Calculated properties

Sc2AsTe (space group R-3m), (11-20) surface, 13.8 Å film
functional: r2SCAN meta-GGA
surface energy: 1.09 J/m²

barium indate (Ba<sub>2</sub>In<sub>2</sub>O<sub>5</sub>) (space group C2/m), (001) slab, 11.9-Å-thick slab
functional: SCAN+rVV10
remark: doubtful: it includes the strain energy of another functional's geometry
surface energy: 1.21 J/m²

ScAgSe<sub>2</sub> (space group P2<sub>1</sub>2<sub>1</sub>2<sub>1</sub>), (100) slab, 9.9-Å-thick slab
functional: r²SCAN+D3(BJ)
remark: doubtful: it includes the strain energy of another functional's geometry
surface energy: 0.76 J/m²

Cd<sub>3</sub>Zn<sub>2</sub>S<sub>3</sub>Te<sub>2</sub> (space group I-4m2), (100) slab, 6.3-Å-thick slab
functional: HSE06 hybrid DFT
surface energy: 0.33 J/m²

Mg<sub>5</sub>Rh<sub>4</sub>In (space group P4/mmm), (110) slab, 8.8-Å-thick slab
functional: HSE06 hybrid DFT
remark: doubtful: it includes the strain energy of another functional's geometry
surface energy: 1.41 J/m²

Ag<sub>3</sub>Cu<sub>2</sub> (space group P4mm), (110) slab, 8.1-Å-thick slab
functional: r²SCAN+D3(BJ)+SOC
remark: doubtful: it includes the strain energy of another functional's geometry
surface energy: 1.58 J/m²

ZnInNO (space group Pmc2<sub>1</sub>), (010) slab, 5.8-Å-thick slab
functional: r²SCAN+D4
remark: doubtful: the cells may differ in a second way, such as a distortion that only some of them made, so their differences needn't come from the stated change
surface energy: 0.76 J/m²

BaMg<sub>5</sub>Pt<sub>2</sub> (space group Immm), (100) slab, 10.8-Å-thick slab
functional: HSE06 hybrid DFT
remark: doubtful: it includes the strain energy of another functional's geometry
surface energy: 0.81 J/m²